DFT results

According to transition-state theory on r²SCAN+rVV10, the reaction Ta(NMe2)5 → C10H29N5Ta* + H* (by C-H scission; Ta(NMe2)5 = pentakis(dimethylamido)tantalum) at a full inhibitor layer of aniline (bound by aniline → C6H6N* + ½ H2; 1.9 per nm²) on clean ruthenium (0001) surface (1.57 nm² cell, gas at 10 Pa) (remark: not checked against measurements; with estimated vibrations) has a Arrhenius activation energy of the reaction from the adsorbed state (250 °C) of 0.52 eV, a log10 of the prefactor of the reaction from the adsorbed state in s⁻¹ (250 °C) of 9.6, a log10 of the rate constant of the reaction from the adsorbed state in s⁻¹ (250 °C) of 4.6 and a log10 of the reaction probability per collision (250 °C) of -5.1.
At the transition-state theory on HSE06-D3(BJ)//r²SCAN+rVV10 level, the reaction O-H* + Ru(EtCp)2 → O-Ru(EtCp)* + EtCpH (Ru(EtCp)2 = bis(ethylcyclopentadienyl)ruthenium) at a full inhibitor layer of (3-aminopropyl)triethoxysilane (bound by APTES + H* → SiC7H18NO2* + C2H6O; 1.4 per nm²) on a-SiO2 with a surface OH coverage of 4.1 per nm² (1.45 nm² cell, gas at 10 Pa) (remark: not checked against measurements; an unconfirmed saddle; one patch of a glass that a learned potential made; the slab has a lower form; with estimated vibrations) shows a Arrhenius activation energy of the reaction from the adsorbed state (250 °C) of 2.90 eV, a log10 of the rate constant of the reaction from the adsorbed state in s⁻¹ (250 °C) of -16.8, a log10 of the reverse rate constant in s⁻¹ (250 °C) of 6.8 and a log10 of the reaction probability per collision (250 °C) of -27.6.
According to transition-state theory on rev-vdW-DF2//r²SCAN+rVV10, the reaction Mo(PhEt)2 → C16H19Mo* + H* (by C-H scission; Mo(PhEt)2 = bis(ethylbenzene)molybdenum) at a full inhibitor layer of acetic acid (bound by AcOH → C2H3O2* + ½ H2; 7.4 per nm²), less one molecule per cell, on clean tungsten (110) surface (1.48 nm² cell, gas at 10 Pa) (remark: not checked against measurements; an unconfirmed saddle; with estimated vibrations) has a Arrhenius activation energy of the reaction from the adsorbed state (250 °C) of 1.83 eV, a log10 of the rate constant of the reaction from the adsorbed state in s⁻¹ (250 °C) of -6.0, a log10 of the reverse rate constant in s⁻¹ (250 °C) of 9.2 and a log10 of the reaction probability per collision (250 °C) of -20.6.
According to transition-state theory on r²SCAN+rVV10, the reaction O-H* + Ru(tmm)(CO)3 → O-Ru(CO)3(tmm·H)* (Ru(tmm)(CO)3 = tricarbonyl(trimethylenemethane)ruthenium) at a full inhibitor layer of trimethoxy(propyl)silane (bound by Si(nPr)(OMe)3 + H* → SiC5H13O2* + CH4O; 1.6 per nm²), less one molecule per cell, on a-Ta2O5 with a surface OH coverage of 4.7 per nm² (1.27 nm² cell, gas at 10 Pa) (remark: not checked against measurements; one patch of a glass that a learned potential made; the slab has a lower form; with estimated vibrations) has a Arrhenius activation energy of the reaction from the adsorbed state (250 °C) of 1.08 eV, a log10 of the prefactor of the reaction from the adsorbed state in s⁻¹ (250 °C) of 12.8, a log10 of the rate constant of the reaction from the adsorbed state in s⁻¹ (250 °C) of 2.4, a log10 of the reverse rate constant in s⁻¹ (250 °C) of 0.6 and a log10 of the forward rate per site in s⁻¹, ignoring the reverse reaction (250 °C) of -5.2.
At the transition-state theory on r²SCAN+rVV10 level, the reaction O-H* + Ru(tmm)(CO)3 → O-Ru(CO)3(tmm·H)* (Ru(tmm)(CO)3 = tricarbonyl(trimethylenemethane)ruthenium) at a full inhibitor layer of (dimethylamino)trimethylsilane (bound by SiMe3(NMe2) + H* → SiC3H9* + C2H7N; 2.0 per nm²), less one molecule per cell, on β-Si3N4(0001) surface terminated with 6.0 OH nm⁻² and 6.0 NH nm⁻² (1.50 nm² cell, gas at 10 Pa) (remark: not checked against measurements; the slab has a lower form; with estimated vibrations) shows a Arrhenius activation energy of the reaction from the adsorbed state (250 °C) of 1.36 eV, a log10 of the prefactor of the reaction from the adsorbed state in s⁻¹ (250 °C) of 12.5, a log10 of the rate constant of the reaction from the adsorbed state in s⁻¹ (250 °C) of -0.6, a log10 of the reverse rate constant in s⁻¹ (250 °C) of 0.9 and a log10 of the forward rate per site in s⁻¹, ignoring the reverse reaction (250 °C) of -8.3.
At the transition-state theory on rev-vdW-DF2//r²SCAN+rVV10 level, the reaction Cl* + GeH4 → H* + GeH3Cl on Cl-passivated Si(100)-2×1 with each dimer atom bonded to one Cl (1.18 nm² cell, gas at 10 Pa) (remark: this method missed its lab check on sticking probabilities) shows a Arrhenius activation energy of the reaction from the adsorbed state (250 °C) of 1.51 eV, a log10 of the rate constant of the reaction from the adsorbed state in s⁻¹ (250 °C) of -3.6, a log10 of the reverse rate constant in s⁻¹ (250 °C) of 2.4 and a log10 of the reaction probability per collision (250 °C) of -16.6.
According to transition-state theory on rev-vdW-DF2//r²SCAN+rVV10, the reaction [CH3S]* + HfCp(NMe2)3 → NMe2* + [CH3S]Hf(C5H5)(NMe2)2 (HfCp(NMe2)3 = (cyclopentadienyl)tris(dimethylamido)hafnium) at a full inhibitor layer of methanethiol (bound by MeSH + OH* → CH3S* + H2O; 3.3 per nm²) on a-HfO2 with a surface OH coverage of 6.7 per nm² (1.19 nm² cell, gas at 10 Pa) (remark: not checked against measurements; from a constrained structure, not a true saddle; one patch of a glass that a learned potential made; the true top may be higher; with estimated vibrations) has a Arrhenius activation energy of the reaction from the adsorbed state (250 °C) of 0.56 eV, a log10 of the rate constant of the reaction from the adsorbed state in s⁻¹ (250 °C) of 2.7, a log10 of the reverse rate constant in s⁻¹ (250 °C) of 8.9 and a log10 of the reaction probability per collision (250 °C) of -9.0.
At the transition-state theory on rev-vdW-DF2//r²SCAN+rVV10 level, the reaction RuO4 → RuO4* (between the inhibitors) at a full inhibitor layer of aniline (bound by aniline → C6H6N* + ½ H2; 5.4 per nm²), less one molecule per cell, on clean copper (111) surface (1.48 nm² cell, gas at 10 Pa) (remark: not checked against measurements; from a constrained structure, not a true saddle; the adsorbed precursor is ionized, so this holds only at about one per cell; the top may be a constrained point on the way into the layer; with estimated vibrations) shows a Arrhenius activation energy of the reaction from the adsorbed state (250 °C) of 1.14 eV and a log10 of the rate constant of the reaction from the adsorbed state in s⁻¹ (250 °C) of 1.1.
At the transition-state theory on r²SCAN+rVV10 level, the reaction RuCpEt(CO)2 → C9H9O2Ru* + H* (by C-H scission; RuCpEt(CO)2 = dicarbonyl(cyclopentadienyl)(ethyl)ruthenium) on bare Mo(110) (1.12 nm² cell, gas at 10 Pa) (remark: this method missed its lab check on sticking probabilities; with estimated vibrations) shows a Arrhenius activation energy of the reaction from the adsorbed state (250 °C) of 0.03 eV, a log10 of the prefactor of the reaction from the adsorbed state in s⁻¹ (250 °C) of 13.1, a log10 of the rate constant of the reaction from the adsorbed state in s⁻¹ (250 °C) of 12.8, a log10 of the reverse rate constant in s⁻¹ (250 °C) of 4.8 and a log10 of the reaction probability per collision (250 °C) of 0.0.
According to transition-state theory on ωB97M-V//r²SCAN+rVV10, the reaction O-H* + MoO2Cl2 → O-MoO2Cl* + HCl at a full inhibitor layer of butanethiol (bound by BuSH + OH* → C4H9S* + H2O; 2.7 per nm²) on a-TiO2 with a surface OH coverage of 4.1 per nm² (1.46 nm² cell, gas at 10 Pa) (remark: not checked against measurements; an unconfirmed saddle; one patch of a glass that a learned potential made; with estimated vibrations) has a Arrhenius activation energy of the reaction from the adsorbed state (400 °C) of 0.80 eV, a log10 of the rate constant of the reaction from the adsorbed state in s⁻¹ (400 °C) of 7.2, a log10 of the reverse rate constant in s⁻¹ (400 °C) of 12.0 and a log10 of the reaction probability per collision (400 °C) of -0.7.
At the transition-state theory on optB88-vdW//r²SCAN+rVV10 level, the reaction Ge2H6 → GeH2(GeH3)* + H* on bare Si0.5Ge0.5(100), with buckled dimers (p(2×2)) (1.22 nm² cell, gas at 10 Pa) (remark: r2SCAN+rVV10 missed its lab check on sticking probabilities; a lower path may exist; one random arrangement of the alloy) shows a Arrhenius activation energy of the reaction from the adsorbed state (250 °C) of 0.24 eV, a log10 of the rate constant of the reaction from the adsorbed state in s⁻¹ (250 °C) of 9.3, a log10 of the reverse rate constant in s⁻¹ (250 °C) of -1.7 and a log10 of the forward rate per site in s⁻¹, ignoring the reverse reaction (250 °C) of 3.3.
According to transition-state theory on rev-vdW-DF2//r²SCAN+rVV10, the reaction thiophene → C4H4S* (with its ring open) on clean TiN(100) surface (1.16 nm² cell, gas at 10 Pa) (remark: this method missed its lab check on sticking probabilities) has a Arrhenius activation energy of the reaction from the adsorbed state (250 °C) of 0.82 eV, a log10 of the rate constant of the reaction from the adsorbed state in s⁻¹ (250 °C) of 5.8, a log10 of the reverse rate constant in s⁻¹ (250 °C) of 8.8 and a log10 of the forward rate per site in s⁻¹, ignoring the reverse reaction (250 °C) of 0.3.
According to transition-state theory on r²SCAN+rVV10, the reaction [C6H13S]* + Mo(CO)6 → [C6H13S]Mo(CO)5* + CO at a full inhibitor layer of hexanethiol (bound by HexSH + OH* → C6H13S* + H2O; 4.5 per nm²) on a-Al2O3 with a surface OH coverage of 7.2 per nm² (1.11 nm² cell, gas at 10 Pa) (remark: not checked against measurements; from a constrained structure, not a true saddle; one patch of a glass that a learned potential made; the slab has a lower form; with estimated vibrations) has a Arrhenius activation energy of the reaction from the adsorbed state (250 °C) of 2.90 eV, a log10 of the prefactor of the reaction from the adsorbed state in s⁻¹ (250 °C) of 12.3, a log10 of the rate constant of the reaction from the adsorbed state in s⁻¹ (250 °C) of -15.7, a log10 of the reverse rate constant in s⁻¹ (250 °C) of 1.0 and a log10 of the reaction probability per collision (250 °C) of -28.9.
According to transition-state theory on rev-vdW-DF2//r²SCAN+rVV10, the reaction O-H* + Mo(MeCp)(CO)2(NO) → O-Mo(CO)2(NO)* + MeCpH (Mo(MeCp)(CO)2(NO) = dicarbonyl(methylcyclopentadienyl)(nitrosyl)molybdenum) on hydroxylated m-ZrO2(-111) surface (4.5 bridging OH/nm²) (1.33 nm² cell, gas at 10 Pa) (remark: this method missed its lab check on sticking probabilities; with estimated vibrations) has a Arrhenius activation energy of the reaction from the adsorbed state (250 °C) of 0.90 eV, a log10 of the rate constant of the reaction from the adsorbed state in s⁻¹ (250 °C) of 4.4, a log10 of the reverse rate constant in s⁻¹ (250 °C) of 11.3 and a log10 of the reaction probability per collision (250 °C) of -7.7.
At the transition-state theory on HSE06-D3(BJ)//r²SCAN+rVV10 level, the reaction O-H* + butanal → O-(butanal·H)* on Mo native oxide, modeled as a-MoO3 with 4.1 OH/nm² (1.46 nm² cell, gas at 10 Pa) (remark: r2SCAN+rVV10 missed its lab check on sticking probabilities; an upper limit; from a constrained structure, not a true saddle; one patch of a glass that a learned potential made; with estimated vibrations) shows a Arrhenius activation energy of the reaction from the adsorbed state (250 °C) of 0.67 eV, a log10 of the rate constant of the reaction from the adsorbed state in s⁻¹ (250 °C) of 5.4, a log10 of the reverse rate constant in s⁻¹ (250 °C) of 4.6 and a log10 of the forward rate per site in s⁻¹, ignoring the reverse reaction (250 °C) of 0.0.
According to transition-state theory on optB88-vdW//r²SCAN+rVV10, the reaction [C4H9O3P]H* + Ru(EtCp)2 → [C4H9O3P]Ru(EtCp)* + EtCpH (Ru(EtCp)2 = bis(ethylcyclopentadienyl)ruthenium) at a full inhibitor layer of butylphosphonic acid (bound by BuPO3H2 + OH* → PC4H10O3* + H2O; 5.6 per nm²) on native copper oxide modeled as Cu2O(100) with 5.6 bridging OH nm⁻² (1.43 nm² cell, gas at 10 Pa) (remark: not checked against measurements; a surface atom is drawn up, over an unknown barrier; crowded by its periodic images; from a constrained structure, not a true saddle; with estimated vibrations) has a Arrhenius activation energy of the reaction from the adsorbed state (250 °C) of 8.25 eV and a log10 of the rate constant of the reaction from the adsorbed state in s⁻¹ (250 °C) of -65.5.